Simulation summary

| Formula | Symmetry | measured | Method | Result |
|---|---|---|---|---|
| zircon-type TaBO4 | - | - | DD-r²SCANH with spin-orbit coupling | minimum direct energy gap less the fundamental gap with the dielectric-dependent hybrid DD-r²SCANH 0.04 eV |
| Li3AuTe2 | Ibam, no. 72 | - | r²SCAN+rVV10 | density 5.47 g/cm³; energy relative to competing phases 50 meV/atom; cohesive energy per atom 3.13 eV/atom |
| SiCl2 | Cmcm, no. 63 | - | r²SCAN+D4 | net magnetic moment μ 0.00 Bohr magnetons per atom |
| LiMgSn4 | I4/mcm, no. 140 | - | r2SCAN | solar absorption efficiency of a flat surface 20 %; visible light transmittance of a film 10 nm thick 22 % |
| ThAg2As2 | P-3m1, no. 164 | - | HSE06, of the electrons alone, at long wavelengths | linear birefringence 0.186; RI 3.820 |
| LaInSb2 | Cmcm, no. 63 | - | PBEsol | electron-phonon resistivity at 300 K along the direction of highest conductivity 15.63 μΩ·cm; resistivity anisotropy ρ_max/ρ_min 23.08; ρph(77 K) from Ziman's resistivity formula 6.25 μΩ·cm; phonon-limited temperature coefficient of resistivity α (300 K) 0.34 % per K; Drude scattering time τ at 300 K 9.9 fs; plasma frequency (PBEsol) 4.07 eV |
| Tb2Rh2In | Immm, no. 71 | - | a learned potential, Reuss's bound at 300 K, on a structure that the potential relaxed and DFT didn't | Reuss bulk modulus at 300 K from a machine-learning interatomic potential 106.2 GPa |
| LiMgIrAl | F-43m, no. 216 | - | PBEsol | electron-phonon resistivity at 300 K along the direction of highest conductivity 5.93 μΩ·cm; resistivity anisotropy ρ_max/ρ_min 1.00; ρph(77 K) from Ziman's resistivity formula 0.87 μΩ·cm; phonon-limited temperature coefficient of resistivity α (300 K) 0.38 % per K; Drude scattering time τ at 300 K 17.9 fs; plasma frequency (PBEsol) 6.78 eV |
| NaY4Se5 | R-3m, no. 166 | - | r²SCAN+rVV10 | minimum plasma energy over polarizations 0.85 eV; solar absorption efficiency of a flat surface 45 %; −Re(ε)/Im(ε) at a wavelength of 633 nm 1.19; reflectance R at λ = 633 nm 48 %; visible light transmittance of a film 200 nm thick 10 %; reflectance contrast between polarisations at 633 nm 28 points |
| AlSiP3 | Pnma, no. 62 | - | Boltzmann equation in r²SCAN | average lattice thermal conductivity at 300 K (r2SCAN) 11.35 W/(m K) |
| KAlSiTe4 | P4/nbm, no. 125 | - | r²SCAN+rVV10 | calculated smallest direct gap 1.13 eV |
| MgZrTc4 | F-43m, no. 216 | - | r2SCAN | atomic volume 16.6 Å3/atom |
| CsScBrCl2 | Cmcm, no. 63 | - | r²SCAN+rVV10, for the best-conducting or the mean polarisation | photon energy at which the imaginary part of the interband dielectric function reaches 1 (highest-conductivity polarization or polarization average) 0.37 eV; lowest plasmon energy (best-conducting or mean polarization) 1.88 eV |
| Ba3Zr2Te2S5 | I4/mmm, no. 139 | - | HSE06 | calculated smallest direct gap 0.90 eV |
| β-BeO | - | BeO (bromellite, P63mc): size of the birefringence 0.015 (at 589 nm); BeO (hexagonal, P63mc): refractive index 1.72 (at 589 nm) | r²SCAN, of the electrons alone, at long wavelengths | RI 1.696; linear birefringence 0.014 |
| LuRh6Ge4 | P-6m2, no. 187 | - | r2SCAN | width of the energy window where the principal components of Re ε differ in sign 0.00 eV; C*ab 4; lightness index L* 76; CIE a* 4; yellowness (b*) 0.00; minimum plasma energy over polarizations 3.03 eV |